Simulation summary

We ran GGA-PBEsol on YFe$_{2}$Ge$_{2}$ in #139 and found that its net magnetization is 0.24 μB/atom. When the (100) surface plane of Fe$_{3}$Co in #129 (t$_{film}$ = 4.2 Å) is calculated with r²SCAN, the net magnetization is 2.73 μB/atom. We ran GGA-PBEsol on Fe$_{3}$Co$_{2}$PtNi$_{6}$ in #6 and found that its net magnetization is 1.25 μB/atom. When Ce2AuP2O in C2/m is calculated with r²SCAN, the net magnetization is 0.32 μB/atom.